DFT results

Compound & Space group & Theory & Frequency of the lowest Γ-point optical mode (negative values denote imaginary frequencies) [cm^-1] & Lattice thermal conductivity at room temperature, averaged over x, y and z [W/(m·K)] & Phonon thermal conductivity perpendicular to the c-axis at room temperature [W/(m·K)] & Mean κ$_{lat}$ of the monoisotopic crystal at room temperature [W/(m·K)] \\
\hline
Mg$_{2}$CdO$_{3}$ & P$\bar{3}$m1 & PBEsol & 127.0 & 9.355 & 10.41 & 9.627 \\